With DFT (PBEsol), we obtain for ordered AlAs0.5Sb0.5 (space group No. 156) a bulk modulus B0 of 61 GPa.